| Compound | Symmetry | System | Functional | Remark | Result |
|---|---|---|---|---|---|
| bare W(110) surface | - | O atom (bonded to C, and to W of the surface; one of 2 alike) of intact adsorbed tricarbonyl(1,3-cyclohexadiene)ruthenium, 0.88 nm⁻² coverage | PBEsol ΔSCF on r2SCAN+rVV10 geometries | not checked against measurements; partly dissociated, with a bond stretched by over 18% | core-level O 1s binding-energy shift (relative to O bonded to C in gaseous Ru(chd)(CO)3, after adding the adsorbate-free surface's work function) -3.34 eV |
| TiSi₂ | Cmcm | (011) cleavage, C49 structure, lattice parameters ordered a < c < b, corrugated separation plane with 0.40 Å interdigitation, Si on top on both faces | r2SCAN | this cut was chosen for its relaxed work, and a flat one may break fewer bonds | dangling-bond density of the as-cut surface 36.5 per nm² |
| N replacing O near the interface of an amorphous Al₂O₃ layer on amorphous In₃GaZn₂O₈ | - | a-In₃GaZn₂O₈ side, 6.9 Å from interface 1, local coordination 1 Ga + 1 In + 2 Zn | HISS | one site in one model; the glass itself may hold the carrier; includes a wider rearrangement of the stack; not converged with the cell's size; the same calculation in HSE06 missed its lab check | Fermi level above the amorphous In₃GaZn₂O₈ VBM at which charge states +3 and -1 have equal formation energy 2.27 eV |
| freestanding ZrO₂ membrane with (001) faces and 6 cation layers, derived from the antipolar orthorhombic Pbca polymorph | - | top and bottom surfaces each with 2 O swapped for as many NH per 53 Å², Miller indices of the 10.1 × 5.3 × 5.1 Å cell | r2SCAN+rVV10 | not checked against measurements | average cation Bader charge in cation layer 1 from the surface (averaged over both surfaces) 2.54 e; average cation Bader charge in cation layer 2 from the surface (averaged over both surfaces) 2.65 e; average cation Bader charge in cation layer 3 from the surface (averaged over both surfaces) 2.68 e |
| tetragonal rutile SnO₂ | - | substitutional In on the Sn site complexed with substitutional N on the O site, minimum-energy configuration at every charge state | HSE06 | the pair may not be bound; the supercell may bias an open shell's anisotropy; not checked against measurements | rate of change of the formation energy with equibiaxial tensile strain in (001), charge -1, Fermi level at the top of the valence band -118 meV/%; first derivative of the defect formation energy with respect to tensile strain, [100] uniaxial stress, q = -1, Fermi level pinned at the top of the valence band -25 meV/% |
| atomic Rh adsorbed on Rh(100) | - | - | rev-vdW-DF2 | this method missed its lab check | formation energy with respect to Rh(s) 0.83 eV |
| non-crystalline SiO₂ of normal mass density from a bond-switching simulation | - | reaction Si-O + H2 → Si-H + H-O of one molecule with one Si-O bond, for one representative 1.62 Å Si–O bond, attacked Si coordinated by 4 O, leaving O by 2 Si, Si–O–Si angle 127° | r2SCAN+rVV10 | not checked against measurements; the glass is a bond-switching model | insertion energy of the intact molecule from the gas phase to a site beside the bond in the empty glass -0.02 eV |
| GaEt3 adsorbed on fluorinated anatase TiO2(101), with 5.2 terminal F and 5.2 bridging F per nm² | - | coverage 0.86 per nm², intact | r2SCAN+rVV10 | partly dissociated, with a bond stretched by over 18%; the gap nearly closes, so it's sensitive to the cell and method | shortest Ga(adsorbate)-F(surface) bond length 1.98 Å; largest Ga-C bond length change, adsorbed minus free molecule 0.420 Å; largest change in d(C–C) from the free to the adsorbed molecule -0.048 Å; largest C-H bond length change, adsorbed minus free molecule -0.010 Å |